Calculated properties

At the r2SCAN meta-GGA level, chlorine solute at the Σ11[1-10](332) symmetrical tilt grain boundary in face-centered cubic copper (one solute atom per 1.20 nm²) (remark: this method missed its lab check) shows a min E_seg vs. substitutional solute in bulk Cu (E_seg < 0: segregation favored) of -0.96 eV.